Calculated properties

the (153) cobalt disilicide surface (CaF2 type, unreconstructed, vicinal of (111), intact Si-Co-Si terrace layer, 2nd lowest-energy edge (PBEsol, midpoint μ), min. CN = 5 at Si, stoichiometric) was studied in LDA on rescaled PBEsol geometries (remark: not checked against measurements), where its work function Φ equals 5.16 eV. the reaction Rh(C2H4)2(Cp)* → Rh(C2H4)2* + (Cp)* on Rh(111) was studied in rev-vdW-DF2 (remark: this method missed its lab check; the path may rise further; only an estimate, as no saddle converged), where its transition-state energy relative to the adsorbed reactant equals 0.54 eV and its apparent activation energy relative to the gas-phase reactant equals -0.87 eV. Within HSE06 on r2SCAN geometries, an O atom (bonded to 2 In and 1 Ga; 3.98 Å from the defect) at interstitial H (charge +1; as a hydroxyl; nearest metals Zn at 2.4 Å, Ga at 2.5 Å, Ga at 2.6 Å, In at 2.8 Å and In at 3.0 Å) in low-density a-InGaZnO4 (ρ = 4.75 g/cm³) (remark: such values missed their lab check; a learned potential made the glass; includes a lasting rearrangement of the glass) is found to have a ¹⁷O C_Q of -5.36 MHz. Within rev-vdW-DF2, Ru(chd)(CO)2 adsorbed on Ru(0001) (chd: 1,3-cyclohexadiene) is found to have a shortest Ru(adsorbate)–Ru(surface) bond length of 2.57 Å, a shortest adsorbate-to-substrate C–Ru bond distance of 2.09 Å, a shortest adsorbate-to-substrate O–Ru bond distance of 2.17 Å, a longest intra-adsorbate Ru-C bond length of 2.31 Å, a maximum C-C bond length within the adsorbate of 1.54 Å and a longest intra-adsorbate C-O bond length of 1.26 Å.